Calculated properties

We ran r²SCAN+rVV10//rev-vdW-DF2 on Ni5P4 (space group P63mc, #186) (remark: not checked against measurements) and found that its free energy of formation from the elements (solid Ni + black phosphorus) at 200 °C, harmonic approximation is -0.509 eV per atom, its free energy of formation from the elements (solid Ni + black phosphorus) at 300 °C, harmonic approximation is -0.507 eV per atom and its free energy of formation from the elements (solid Ni + black phosphorus) at 400 °C, harmonic approximation is -0.506 eV per atom.
We ran r²SCAN+rVV10//rev-vdW-DF2 on CoF2 (space group P42/mnm, #136) (remark: not checked against measurements; open d shells are described poorly without a U) and found that its Gf at 200 °C vs. solid Co and F2 gas at 1 bar (harmonic) is -2.040 eV per atom, its Gf at 300 °C vs. solid Co and F2 gas at 1 bar (harmonic) is -1.989 eV per atom and its Gf at 400 °C vs. solid Co and F2 gas at 1 bar (harmonic) is -1.938 eV per atom.